Calculated properties

Task: estimate the r2SCAN result for P trapped at a vacancy in Ti (P63/mmc) (P next to 12 Ti).
Answer: P vibrational energy ħω (lowest of three modes, frozen host lattice) 25 meV, P vibrational energy ħω (middle of three modes, frozen host lattice) 25 meV and vibrational quantum hν of P in a rigid host (stiffest of three modes) 29 meV

Task: estimate the r2SCAN result for P migration by the interstitial mechanism in IrSi (Pnma) (at rest P takes a site of Si and pushes that atom out, at the highest saddle for diffusion along [010], P next to 5 Ir and 3 Si, host Si displaced off the lattice sites).
Answer: ħω of P (softer of two modes perpendicular to the path, fixed host) 42 meV and higher vibrational energy ħω of P perpendicular to the migration path (host atoms fixed) 50 meV